{"compound": "AuNb2Se4", "space_group": "P3m1, trigonal", "method": "r2SCAN+rVV10", "mean atoms-in-molecules (AIM) basin volume for Au [Å^3]": 22.9, "mean atoms-in-molecules (AIM) basin volume for Nb [Å^3]": 14.2, "mean atoms-in-molecules (AIM) basin volume for Se [Å^3]": 24.3}
{"compound": "rubidium manganese bromide", "space_group": "P63cm, hexagonal", "method": "r2SCAN+U+rVV10", "DOS effective mass md* of the conduction band [m0]": 5.0, "effective density of states for electrons at room temperature [cm⁻³]": 2.8e+20, "energy separation to the next conduction band of the same spin [eV]": 0.00, "hole effective mass mh* [m0]": 7.4, "DOS effective mass m*_DOS (holes) [m0]": 11, "valence band effective density of states Nv at room temperature [cm⁻³]": 8.5e+20}
{"compound": "TiCoRhGa", "space_group": "F-43m, cubic", "method": "DFT (r2SCAN)", "unscreened free-carrier plasma energy ħω_p [eV]": 3.03, "first (lowest) plasmon energy [eV]": 15.68, "solar absorptance of an opaque sample [%]": 50, "luminous transmittance T_lum for a 10 nm thin film [%]": 19, "mean interband ε″ (800–2500 nm)": 20}
{"compound": "TiIn3", "space_group": "I4/mmm, tetragonal", "method": "DFT (r2SCAN)", "bulk modulus [GPa]": 83}
{"compound": "Sr6Bi3O2", "space_group": "I4/mmm, tetragonal", "method": "r2SCAN+rVV10", "imaginary dielectric function ε2 (interband only) at 3 eV": 3.8, "imaginary dielectric function ε2 (interband only) at 5 eV": 7.5}
{"compound": "Na2CdGeF8", "space_group": "Cmmm", "method": "DFT (r2SCAN)", "energy separation ΔE to the next valence band [eV]": 0.34}
{"compound": "La2Pd2Zn15", "space_group": "R-3m, rhombohedral", "method": "DFT (r2SCAN)", "reflectivity (450 nm) [%]": 60, "reflectivity (550 nm) [%]": 65, "reflectivity (633 nm) [%]": 64, "reflectivity (650 nm) [%]": 64}
{"compound": "Tl2Sr2US6", "space_group": "C2/m, monoclinic", "method": "r2SCAN+rVV10", "main component Vzz of the EFG tensor at Tl [×10²¹ V/m²]": -5.29, "EFG asymmetry parameter η at the Tl site": 0.22, "main component Vzz of the EFG tensor at Sr [×10²¹ V/m²]": 3.29, "EFG asymmetry parameter η at the Sr site": 0.16, "Sr quadrupolar coupling constant CQ (absolute value) [MHz]": 24.3, "max. NQR freq. (Sr) [MHz]": 4.03}
{"compound": "AuSc4Se3", "space_group": "P2/c", "method": "DFT (r2SCAN)", "free-carrier plasma frequency [eV]": 1.91, "r.m.s. Fermi speed [×10⁵ m/s]": 2.32, "ρ0λ product [×10⁻¹⁶ Ω m²]": 34.2, "min. plasma freq. [eV]": 1.73, "ħω_p (max) [eV]": 2.21, "resistivity–mean free path product along the best axis [×10⁻¹⁶ Ω m²]": 27.0}
{"compound": "Sr8In2Sn", "space_group": "C2/m, monoclinic", "method": "DFT (r2SCAN)", "In 5s electron count per atom (filled states)": 1.6, "occupied In 5s band center relative to the Fermi level [eV]": -5.23, "In 5p electron count per atom (filled states)": 3.8, "occupied In 5p band center relative to the Fermi level [eV]": -1.06, "Sn 5s electron count per atom (filled states)": 1.7, "occupied Sn 5s band center relative to the Fermi level [eV]": -7.07}
{"compound": "ZrGa3", "space_group": "I4/mmm", "method": "DFT (r2SCAN)", "resistivity × MFP, worst axis [×10⁻¹⁶ Ω m²]": 16.4}
{"compound": "Rb2Sc2In2O7", "space_group": "P-31m, trigonal", "method": "hybrid DFT (HSE06)", "calculated Eg^dir [eV]": 4.21, "calculated band gap including spin-orbit coupling [eV]": 4.20}
{"compound": "NaZn4P3", "space_group": "R-3m", "method": "DFT (r2SCAN)", "electron effective mass [m0]": 0.30}
{"compound": "Ag3ScCl6", "space_group": "R-3", "method": "DFT (r2SCAN)", "electron effective mass [m0]": 3.50}
{"compound": "NbWMo2", "space_group": "F-43m", "method": "DFT (r2SCAN)", "ΔEf [eV/atom]": -0.07}
{"compound": "C14H16CdN2O6S", "space_group": "C2/c, monoclinic", "method": "r2SCAN+rVV10", "average Bader charge of N [e]": -1.33, "average Bader charge of H [e]": 0.22, "average Bader charge of Cd [e]": 1.38, "average Bader charge of C [e]": 0.14, "average Bader charge of O [e]": -1.37, "average Bader charge of S [e]": 4.06}
{"compound": "Sc2NiGe", "space_group": "P21/m, monoclinic", "method": "DFT (r2SCAN)", "3d-projected local density of states at the Fermi level per eV per scandium atom": 0.17, "3d-projected local density of states at the Fermi level per eV per nickel atom": 0.11, "4s-projected local density of states at the Fermi level per eV per germanium atom": 0.004, "4p-projected local density of states at the Fermi level per eV per germanium atom": 0.13}
{"compound": "Ca2Zn15In2", "space_group": "R-3m, rhombohedral", "method": "DFT (r2SCAN)", "unscreened free-carrier plasma energy ħω_p [eV]": 4.64, "lowest bare plasma energy over all polarisations [eV]": 4.49, "first (lowest) plasmon energy [eV]": 11.83, "plasmonic quality factor −ε1/ε2 at 633 nm": 0.41, "solar absorptance of an opaque sample [%]": 27, "luminous transmittance T_lum for a 10 nm thin film [%]": 11}
{"compound": "MgAl2Te4", "space_group": "R-3m, rhombohedral", "method": "hybrid DFT (HSE06)", "calculated energy gap [eV]": 1.43}
{"compound": "Co2Ni4Ga2C", "space_group": "P4/mmm", "method": "DFT (r2SCAN)", "highest spin moment in any atom-centred sphere [μB]": 0.57}
{"compound": "K2CrF8", "space_group": "C2/m", "method": "r2SCAN shifted to the HSE06 gap", "n∞": 1.58, "high-frequency relative permittivity": 2.48, "n(589 nm)": 1.63, "long-wavelength refractive-index anisotropy": 0.137, "Δn at 589 nm": 0.174, "threshold energy for direct absorption of 1 per micrometer [eV]": 2.39}
{"compound": "Ag8GaAl4", "space_group": "Amm2", "method": "DFT (r2SCAN)", "absorption cross section per unit volume of a small sphere in water from 400 to 700 nm [μm²/μm³]": 14, "absorption cross section per unit volume of a small sphere in water from 700 to 1350 nm [μm²/μm³]": 3.1}
{"compound": "Cs4PtH6", "space_group": "Im-3m, cubic", "method": "hybrid DFT (HSE06)", "calculated energy gap [eV]": 0.00}
{"compound": "CoIrO4", "space_group": "Cmmm, orthorhombic", "method": "r2SCAN+U", "atomic volume [Å³/atom]": 10.4}
{"compound": "LaPdBi", "space_group": "P63mc, hexagonal", "method": "r2SCAN+rVV10", "absorption cross section per unit volume of a small sphere in water from 400 to 700 nm [μm²/μm³]": 13, "absorption cross section per unit volume of a small sphere in water from 700 to 1350 nm [μm²/μm³]": 2.0}
{"compound": "Sc3CS2", "space_group": "Immm", "method": "DFT (r2SCAN)", "imaginary dielectric function ε2 (interband only) at 0.5 eV": 8.5, "imaginary dielectric function ε2 (interband only) at 0.75 eV": 1.1, "imaginary dielectric function ε2 (interband only) at 1 eV": 0.23, "imaginary dielectric function ε2 (interband only) at 1.25 eV": 0.15, "imaginary dielectric function ε2 (interband only) at 1.5 eV": 0.26, "imaginary dielectric function ε2 (interband only) at 2 eV": 3.8}
{"compound": "LaYCu2Bi4", "space_group": "P4mm, tetragonal", "method": "r2SCAN+rVV10", "D(EF) [per eV per atom]": 0.28}
{"compound": "CuPdTe2", "space_group": "C2/m, monoclinic", "method": "DFT (r2SCAN)", "main component Vzz of the EFG tensor at Cu [×10²¹ V/m²]": 1.24, "EFG asymmetry parameter η at the Cu site": 0.94, "Cu quadrupolar coupling constant CQ (absolute value) [MHz]": 6.62, "max. NQR freq. (Cu) [MHz]": 3.77}
{"compound": "hafnium triiodide", "space_group": "P63/mcm, hexagonal", "method": "r2SCAN+rVV10", "wavelength of the reflectance dip [nm]": 690, "R_min at the reflectivity dip [%]": 12}
{"compound": "Tutton salt Cs2Mg(SO4)2·6H2O", "expt.": "density = 2.676 g/cm³ (293 K)", "method": "DFT (r2SCAN)", "convex hull distance ΔE_hull [meV/atom]": 0.0, "cohesive energy per atom [eV/atom]": 3.98, "ρ_calc [g/cm³]": 2.70}
{"compound": "SRO", "space_group": "Cm, monoclinic", "method": "DFT (r2SCAN)", "hole mass along the b-axis [m0]": 0.95, "hole effective mass at 11° from the normal to the ab plane [m0]": 3.6, "mh* (11° from a) [m0]": 5.1}
{"compound": "Ti2Pd2Pt5", "space_group": "C2/m", "method": "DFT (r2SCAN)", "ε1 at 633 nm": 7.4, "imaginary permittivity ε″ at 633 nm": 33}